Simulation summary

Formula, System, Functional, Remark, "⟨ICOHP⟩ of intact N–Ga back bonds, before modification, surface N sites taking up 1 added H [eV]", "⟨ICOHP⟩ of intact N–Ga backbonds, after modification, surface N with 1 added H [eV]"
"GaN(0001) with every outermost Ga singly capped (NH2:NH3 = 3:1), after adsorptive uptake of 1.9 HCl nm⁻²", A = 1.05 nm² per surface cell, r2SCAN+rVV10, "a rebuilt layer, which a real surface needn't reach; from a provisional projection; the polar slab has an unscreened field", -5.65, -5.56